Relaxed structures from a DFT study of Rh(C2H4)2(acac) adsorbed on Rh(211) precovered with 7.9 O per nm²

They can include metastable forms and reference structures, such as a clean host or a free molecule. Learned potentials proposed many of the starting structures, and made any amorphous part.

A slab (C9H15O16Rh121, net moment 0.3 μB), relaxed in rev-vdW-DF2 with the first 60 atoms held:
161
Lattice="13.4753 0 0 -2.6951 13.2031 0 0 0 30" pbc="T T F"
Rh 6.738 0 6
Rh -0.27 1.32 6
Rh 6.199 2.641 6
Rh -0.808 3.961 6
Rh 5.66 5.281 6
Rh -1.347 6.601 6
Rh 5.121 7.922 6
Rh -1.887 9.242 6
Rh 4.582 10.562 6
Rh -2.426 11.883 6
Rh 2.156 0.44 6.778
Rh 8.624 1.76 6.778
Rh 1.617 3.081 6.778
Rh 8.085 4.401 6.778
Rh 1.078 5.721 6.778
Rh 7.546 7.042 6.778
Rh 0.539 8.362 6.778
Rh 7.007 9.682 6.778
Rh 0 11.002 6.778
Rh 6.468 12.323 6.778
Rh 11.05 0.88 7.556
Rh 4.043 2.2 7.556
Rh 10.511 3.521 7.556
Rh 3.504 4.841 7.556
Rh 9.972 6.161 7.556
Rh 2.965 7.482 7.556
Rh 9.433 8.802 7.556
Rh 2.426 10.122 7.556
Rh 8.894 11.443 7.556
Rh 1.887 12.763 7.556
Rh 0 0 8.334
Rh 6.468 1.32 8.334
Rh -0.539 2.641 8.334
Rh 5.929 3.961 8.334
Rh -1.078 5.281 8.334
Rh 5.39 6.601 8.334
Rh -1.617 7.922 8.334
Rh 4.851 9.242 8.334
Rh -2.156 10.562 8.334
Rh 4.312 11.883 8.334
Rh 8.894 0.44 9.112
Rh 1.887 1.76 9.112
Rh 8.355 3.081 9.112
Rh 1.347 4.401 9.112
Rh 7.816 5.721 9.112
Rh 0.808 7.042 9.112
Rh 7.277 8.362 9.112
Rh 0.27 9.682 9.112
Rh 6.738 11.002 9.112
Rh -0.269 12.323 9.112
Rh 4.312 0.88 9.89
Rh 10.78 2.2 9.89
Rh 3.773 3.521 9.89
Rh 10.241 4.841 9.89
Rh 3.234 6.161 9.89
Rh 9.702 7.482 9.89
Rh 2.695 8.802 9.89
Rh 9.163 10.122 9.89
Rh 2.156 11.443 9.89
Rh 8.624 12.763 9.89
Rh 12.656 3.975 10.62
Rh 5.651 5.25 10.643
Rh 12.106 6.63 10.638
Rh 5.118 7.905 10.613
Rh 11.031 11.902 10.645
Rh 4.041 13.185 10.644
Rh 13.19 1.355 10.658
Rh 6.19 2.614 10.687
Rh 11.561 9.269 10.677
Rh 4.57 10.531 10.668
Rh 2.148 0.455 11.38
Rh 8.087 4.38 11.366
Rh 1.066 5.746 11.403
Rh 7.532 7.017 11.405
Rh 0.52 8.383 11.38
Rh 6.976 9.653 11.424
Rh 6.462 12.308 11.382
Rh 8.602 1.737 11.459
Rh 1.588 3.088 11.465
Rh -0.044 11.003 11.459
Rh 11.046 0.87 12.151
Rh 4.038 2.22 12.175
Rh 10.481 3.532 12.203
Rh 3.517 4.839 12.159
Rh 9.968 6.145 12.202
Rh 2.939 7.49 12.183
Rh 9.434 8.771 12.166
Rh 2.395 10.135 12.165
Rh 8.867 11.432 12.189
Rh 1.875 12.773 12.19
Rh -1.056 5.36 12.903
Rh 5.397 6.525 12.913
Rh 13.431 0.115 12.976
Rh 4.874 9.111 13.045
Rh 4.327 11.762 12.988
Rh 6.498 1.206 13.076
Rh -0.54 2.785 13.062
Rh 5.903 3.887 13.127
Rh 11.778 7.963 13.075
Rh 11.251 10.66 13.083
Rh 1.316 4.57 13.739
Rh 7.783 5.632 13.685
Rh 0.773 7.15 13.732
Rh 7.281 8.247 13.716
Rh 6.777 10.874 13.742
Rh -0.283 12.409 13.743
Rh 8.926 0.362 13.82
Rh 8.405 3.016 13.78
Rh 1.832 1.895 13.872
Rh 0.185 9.818 13.866
O 1.025 0.267 14.638
Rh 4.263 1.103 14.617
Rh 10.807 2.034 14.552
Rh 3.724 3.699 14.559
Rh 3.365 6.408 14.593
Rh 9.633 7.237 14.635
Rh 2.671 9.008 14.585
Rh 9.11 9.871 14.641
Rh 2.221 11.73 14.635
Rh 8.805 12.541 14.633
O 7.081 4.109 14.738
Rh 10.79 4.719 14.717
O -0.606 8.161 14.705
O 5.412 11.899 14.652
O 4.361 8.101 14.811
O 5.931 0.222 14.857
O 12.187 3.319 14.915
O 10.355 11.298 14.858
O 2.376 4.952 15.38
O 1.395 10.167 15.438
O 10.141 0.455 15.463
O 2.958 2.144 15.537
O 8.202 8.386 15.479
O 10.364 6.056 15.904
H 4.752 11.088 16.905
H 8.786 2.276 16.994
H 7.983 0.118 17.063
H 7.386 3.374 17.132
H 3.13 10.618 17.532
C 8.054 2.7 17.692
C 4.108 11.053 17.793
C 7.31 0.309 17.899
C 7.235 1.631 18.362
C 3.903 12.414 18.401
H 8.569 3.307 18.45
H 4.562 10.385 18.542
O 6.501 2.052 19.333
O 3.058 12.439 19.373
H 4.434 3.392 20.103
H 0.635 12.295 20.151
Rh 5.243 0.895 20.424
C 4.275 2.717 20.948
C 0.806 13.002 20.966
H 2.66 0.453 21.203
H 3.233 2.563 21.234
H 6.283 2.949 21.722
H 2.428 11.859 21.832
C 5.311 2.468 21.856
C 1.813 12.76 21.907
H 4.469 0.018 22.896
H 5.094 2.118 22.867

A slab (O14Rh120), relaxed in rev-vdW-DF2 with the first 60 atoms held:
134
Lattice="13.4753 0 0 -2.6951 13.2031 0 0 0 30" pbc="T T F"
Rh 6.738 0 6
Rh -0.27 1.32 6
Rh 6.199 2.641 6
Rh -0.808 3.961 6
Rh 5.66 5.281 6
Rh -1.347 6.601 6
Rh 5.121 7.922 6
Rh -1.887 9.242 6
Rh 4.582 10.562 6
Rh -2.426 11.883 6
Rh 2.156 0.44 6.778
Rh 8.624 1.76 6.778
Rh 1.617 3.081 6.778
Rh 8.085 4.401 6.778
Rh 1.078 5.721 6.778
Rh 7.546 7.042 6.778
Rh 0.539 8.362 6.778
Rh 7.007 9.682 6.778
Rh 0 11.002 6.778
Rh 6.468 12.323 6.778
Rh 11.05 0.88 7.556
Rh 4.043 2.2 7.556
Rh 10.511 3.521 7.556
Rh 3.504 4.841 7.556
Rh 9.972 6.161 7.556
Rh 2.965 7.482 7.556
Rh 9.433 8.802 7.556
Rh 2.426 10.122 7.556
Rh 8.894 11.443 7.556
Rh 1.887 12.763 7.556
Rh 0 0 8.334
Rh 6.468 1.32 8.334
Rh -0.539 2.641 8.334
Rh 5.929 3.961 8.334
Rh -1.078 5.281 8.334
Rh 5.39 6.601 8.334
Rh -1.617 7.922 8.334
Rh 4.851 9.242 8.334
Rh -2.156 10.562 8.334
Rh 4.312 11.883 8.334
Rh 8.894 0.44 9.112
Rh 1.887 1.76 9.112
Rh 8.355 3.081 9.112
Rh 1.347 4.401 9.112
Rh 7.816 5.721 9.112
Rh 0.808 7.042 9.112
Rh 7.277 8.362 9.112
Rh 0.27 9.682 9.112
Rh 6.738 11.002 9.112
Rh -0.269 12.323 9.112
Rh 4.312 0.88 9.89
Rh 10.78 2.2 9.89
Rh 3.773 3.521 9.89
Rh 10.241 4.841 9.89
Rh 3.234 6.161 9.89
Rh 9.702 7.482 9.89
Rh 2.695 8.802 9.89
Rh 9.163 10.122 9.89
Rh 2.156 11.443 9.89
Rh 8.624 12.763 9.89
Rh 12.655 3.974 10.619
Rh 5.651 5.249 10.642
Rh 12.106 6.63 10.637
Rh 5.117 7.904 10.612
Rh 11.031 11.902 10.645
Rh 4.041 13.185 10.643
Rh 13.189 1.355 10.658
Rh 6.19 2.614 10.687
Rh 11.561 9.269 10.677
Rh 4.57 10.53 10.667
Rh 2.148 0.455 11.38
Rh 8.087 4.38 11.366
Rh 1.066 5.745 11.402
Rh 7.531 7.016 11.404
Rh 0.52 8.382 11.38
Rh 6.976 9.653 11.423
Rh 6.462 12.308 11.382
Rh 8.603 1.738 11.46
Rh 1.587 3.088 11.463
Rh -0.045 11.002 11.458
Rh 11.046 0.87 12.152
Rh 4.038 2.22 12.173
Rh 10.481 3.532 12.204
Rh 3.517 4.839 12.158
Rh 9.967 6.145 12.202
Rh 2.938 7.49 12.182
Rh 9.434 8.771 12.165
Rh 2.394 10.134 12.165
Rh 8.866 11.432 12.187
Rh 1.876 12.773 12.19
Rh -1.056 5.359 12.901
Rh 5.397 6.523 12.913
Rh 13.43 0.113 12.974
Rh 4.872 9.111 13.041
Rh 4.325 11.762 12.985
Rh 6.499 1.206 13.074
Rh -0.54 2.784 13.059
Rh 5.904 3.887 13.125
Rh 11.778 7.962 13.072
Rh 11.253 10.659 13.083
Rh 1.314 4.568 13.738
Rh 7.785 5.631 13.686
Rh 0.773 7.149 13.732
Rh 7.278 8.245 13.715
Rh 6.776 10.872 13.743
Rh -0.283 12.41 13.741
Rh 8.924 0.359 13.821
Rh 8.408 3.013 13.785
Rh 1.83 1.895 13.87
Rh 0.187 9.817 13.864
O 1.024 0.267 14.635
Rh 4.262 1.103 14.609
Rh 10.807 2.034 14.554
Rh 3.723 3.7 14.556
Rh 3.364 6.408 14.591
Rh 9.639 7.238 14.634
Rh 2.674 9.009 14.588
Rh 9.111 9.871 14.637
Rh 2.225 11.732 14.638
O 5.41 11.895 14.644
Rh 8.809 12.534 14.633
O 7.085 4.106 14.732
Rh 10.802 4.72 14.721
O -0.605 8.162 14.702
O 4.362 8.099 14.803
O 5.929 0.224 14.856
O 12.189 3.313 14.915
O 10.36 11.293 14.858
O 10.149 0.451 15.45
O 2.374 4.951 15.375
O 1.398 10.169 15.431
O 2.958 2.144 15.529
O 8.207 8.383 15.47
O 10.411 6.079 15.892
